Calculated properties

Crystal; Space group; System; Functional; Remark; Zr-91 spin-dipolar hyperfine constant A_dip (A∥ = A_iso + 2A_dip) [MHz]
monoclinic zirconium oxide; P21/c; N–Si complex (N_O–Si_Zr), charge +2, spin 1/2, on the O site with 3 Zr at a mean 2.09 Å, about C1 symmetry, nucleus: Zr with 6 O at 2.05 to 2.28 Å and 1 N at 2.24 Å, 2.24 Å from the atom with the most spin; HSE06; the isotropic part lacks core polarization; 0.61
HfZrO4; Pc; F on O's site next to Sc on Hf's site, polar orthorhombic phase, Hf and Zr in alternate (001) planes, charge -1, spin 1/2, on the O site with 2 Hf and 1 Zr at a mean 2.11 Å, about C1 symmetry, nucleus: Zr with 6 O at 2.08 to 2.27 Å and 1 F at 2.34 Å, with the most spin; PBEsol on HSE06 geometries; "hardly checked against measurements for such a metal; the orbital term is left out, and may be large; the isotropic part lacks core polarization"; -14.6